Calculated properties

We ran LDA on polar Pca2₁ orthorhombic ZrO2 ((101) film at 0% biaxial strain, single domain, axis 1 the long one and 3 along the polarization as counted from fluorite) (remark: not checked against measurements) and found that its elastic modulus C11 is 405 GPa, its elastic modulus C22 is 394 GPa, its elastic modulus C33 is 373 GPa, its elastic modulus C23 is 133 GPa, its elastic modulus C13 is 129 GPa and its elastic modulus C12 is 167 GPa.